Sr3In4Ga2 (space group C2/m, No. 12)
functional: r²SCAN
⟨V_Bader⟩(Sr): 21.4 Å^3
⟨V_Bader⟩(In): 34.8 Å^3
⟨V_Bader⟩(Ga): 27.8 Å^3

CrNbS4 (space group P2/m, No. 10)
functional: r2SCAN+rVV10
⟨V_Bader⟩(Cr): 9.3 Å^3
⟨V_Bader⟩(Nb): 11.6 Å^3
⟨V_Bader⟩(S): 24.3 Å^3